HSE06 (partly with r2SCAN force constants) + T-matrix and Boltzmann transport gives a C interstitial in beta-Si<sub>3</sub>N<sub>4</sub> (charge -2, no free-carrier scattering, 1e20 defects/cm³, averaged over directions) (remark: the same calculation in r2SCAN missed its lab check on dopants that give free carriers; the defect's scattering is probably a little low; this method makes the pure crystal's conductivity far too high) a defect contribution to the thermal resistivity at 300 K of 6.7 m K/kW.